{"compound": "bulk ScF3 crystal", "space_group": "Pm-3m", "system": "etch reaction ScF3(s) + 3 CF3COOH(g) → Sc(CF3COO)3(g) + 3 HF(g)", "method": "ωB97M-V//r2SCAN+rVV10", "remark": "only r2SCAN+rVV10 has a lab check's verdict", "overall energy of reaction per atom etched [eV]": 3.38}
{"compound": "HfF4(100) with an extra HfF4 formula unit", "system": "reaction Hf* + 4 F* + 3 HI(g) → HfFI3(g) + 3 HF(g) at the added Hf atom (originally bonded to 6 F), 1.52 nm² cell", "method": "r2SCAN+rVV10", "remark": "this method missed its lab check on which materials etch", "overall energy of reaction per atom etched [eV]": 3.09}
{"compound": "bulk MgF2 crystal", "space_group": "P42/mnm", "system": "etch reaction MgF2(s) + THF(g) → MgF2(THF)(g)", "method": "r2SCAN+rVV10", "overall energy of reaction per atom etched [eV]": 3.04}
{"compound": "bulk GaF3 crystal", "space_group": "R-3c", "system": "etch reaction GaF3(s) + 3 C2H6(g) → Ga(C2H5)3(g) + 3 HF(g)", "method": "r2SCAN+rVV10", "overall energy of reaction per atom etched [eV]": 6.13}
{"compound": "sixfold-coordinated site on the α-AlF3 (01-12) surface", "system": "reaction Al* + 3 F* + 2 NMe3(g) → Al vacancy + AlF3(NMe3)2(g) at a top Al atom (originally bonded to 6 F), 1.92 nm² cell", "method": "RPBE//r2SCAN+rVV10", "remark": "not checked against measurements", "overall energy of reaction per atom etched [eV]": 1.43}
{"compound": "bulk ZrF4 crystal", "space_group": "C2/c", "system": "etch reaction ZrF4(s) + H2O(g) → ZrF3(OH)(g) + HF(g)", "method": "HSE06-D3(BJ)//r2SCAN+rVV10", "remark": "only r2SCAN+rVV10 has a lab check's verdict", "overall energy of reaction per atom etched [eV]": 2.76}
{"compound": "fluorinated (110)-oriented rutile SnO2 with a surface fluorine concentration of 9.3 atoms nm⁻²", "system": "reaction Sn* + 4 F* + CF3COOH(g) → Sn vacancy + SnF3(CF3COO)(g) + HF(g) at a top Sn atom (originally bonded to 5 O and 1 F), 1.29 nm² cell", "method": "rev-vdW-DF2//r2SCAN+rVV10", "remark": "r2SCAN+rVV10 missed its lab check on which materials etch; sensitive to the slab's thickness", "overall energy of reaction per atom etched [eV]": 4.66}
{"compound": "bulk LaCl3 crystal", "space_group": "P63/m", "system": "etch reaction LaCl3(s) + CH3OH(g) → LaCl2(OCH3)(g) + HCl(g)", "method": "rev-vdW-DF2//r2SCAN+rVV10", "remark": "only r2SCAN+rVV10 has a lab check's verdict", "overall energy of reaction per atom etched [eV]": 3.52}
{"compound": "NiCl2(10-14)", "system": "reaction Ni* + 2 Cl* + Hacnac(g) → Ni vacancy + NiCl(acnac)(g) + HCl(g) (acnac = 4-iminopent-2-en-2-olate) at a top Ni atom (originally bonded to 5 Cl), 1.44 nm² cell", "method": "HSE06-D3(BJ)//r2SCAN+rVV10", "remark": "r2SCAN+rVV10 missed its lab check on which materials etch; another spin state is close in energy", "overall energy of reaction per atom etched [eV]": 2.95}